{"formula": "NiPt₃AgFe₅", "sg": "Pmm2", "xc": "HSE06", "mean density of states in a window of roughly ±0.4 eV centred on E_F [states/eV per atom]": 0.397, "spin polarization near E_F [%]": -52.83, "maximum site-projected spin moment [μB]": 3.408}
{"formula": "(100)-oriented MoNb₆ surface", "sg": "C2/m", "case": "slab thickness = 10.2 Å", "xc": "HSE06", "electron work function [eV]": 3.94}
{"formula": "Rh5In6", "sg": "Immm", "xc": "MS-PBEl", "mean density of states in a window of roughly ±0.4 eV centred on E_F [states/eV per atom]": 0.406}
{"formula": "TlIr₂U₂", "sg": "P4/mbm", "xc": "HSE06", "remark": "doubtful: it includes the strain energy of another functional's geometry", "ΔH_f [eV atom⁻¹]": -0.70}
{"formula": "(112̄0)-oriented Ga₂CuAuO₄ surface", "sg": "P6̄m2", "case": "slab thickness = 7.5 Å", "xc": "HSE06", "surface energy per unit area [J/m2]": 0.97}
{"formula": "ordered Mg₀.₂₅Zn₀.₇₅S₀.₂₅Te₀.₇₅", "sg": "Amm2", "xc": "PBEsol", "bulk elastic modulus [GPa]": 49}
{"formula": "(010)-oriented ordered Mg₀.₂₅Cd₀.₅Zn₀.₂₅O surface", "sg": "C2/m", "case": "slab thickness = 6.3 Å", "xc": "r2SCAN", "EA [eV]": 4.48}
{"formula": "Mg₄Ba₄AsP₃O₂", "sg": "Amm2", "xc": "PBEsol", "calculated electronic band gap [eV]": 0.26}